1. Ti2Bi (I4/mmm), Sn substituting for Bi, 1 in 10: LDA density of states within about 0.4 eV of the Fermi level 1.323 states/eV per atom
2. orthorhombic Ca2AgN (Cmcm), point defect V_N^0, 32 atoms per supercell, pure elements as reference: PBEsol (remark: doubtful: it relaxed to a cell whose proportions differ from the given one's by over 8%) formation energy 1.7 eV
3. intermetallic NiSn$_3$ (P6$_3$/m): r2SCAN+rVV10 calculated band gap 0.0 eV
4. intermetallic NbCr$_2$Mn$_3$Ru$_6$ (C2/m): HSE06 (remark: doubtful: it includes the strain energy of another functional's geometry) formation energy 0.0 eV per atom
5. TaTi$_2$Si$_4$Ge$_2$ (C2): HSE03 volume 15 Å³ per atom
6. Ga$_3$BN$_3$P (P3m1): HSE06 calculated band gap 1.3 eV
7. indium gallium aluminum arsenide (In$_2$GaAl$_3$As$_6$) (P3m1), germanium incorporated on the indium sublattice (site 2 of 2), 1 in 8: PBEsol (remark: doubtful: the moment doesn't fit the electron count, so bands are partly filled on this k-mesh) net spin moment of the cell 0.553 μB, largest spin moment on one atom 0.068 μB
8. HfZr3S8 (P2/m): HSE06+D3(BJ) calculated band gap 1.7 eV
9. intermetallic Au$_3$In (Pm$\bar{3}$m), neutral gold vacancy, 32-atom cell: PBEsol density of states within about 0.4 eV of the Fermi level 0.348 states/eV per atom
10. Al$_3$In$_4$P$_3$As$_4$ (Cm), zinc incorporated on the indium sublattice (site 3 of 4), 1 in 12: r²SCAN lattice constant a 7.100 Å, lattice constant b 4.099 Å, lattice constant c 23.73 Å, mean distance from the doped site to its 4 nearest neighbours 2.415 Å, change in volume per atom -1.242 %
11. intermetallic Ti$_3$WRu$_2$, (110) film, about 9 Å thick, with Pt for the outermost Ru: r²SCAN calculated band gap 0.0 eV
12. Cd3InAlO6 (R3m): r²SCAN calculated widest gap near the Fermi level 0.523 eV, calculated gap between filled and empty levels 0.523 eV
13. magnesium zinc nitride (MgZn$_2$N$_2$) (P$\bar{3}$m1), (11$\bar{2}$0) surface, 6.6 Å film: r2SCAN+D3(BJ) electron affinity 3.6 eV
14. (1 1 0) intermetallic CoPd$_4$Al$_5$ surface (P4/mmm), 4.2 Å film: HSE06 (remark: doubtful: it includes the strain energy of another functional's geometry) surface energy 1.4 J/m²
15. Cd2SePo (I-42d): HISS+SOC volume 33 Å³ per atom
16. francium lutetium silver bromide (Fr$_2$LuAgBr$_6$) (I4/mmm), sulfur incorporated on the bromine sublattice, 1 in 18: r2SCAN+D4 calculated widest gap near the Fermi level 3.196 eV, calculated gap between filled and empty levels 0.000 eV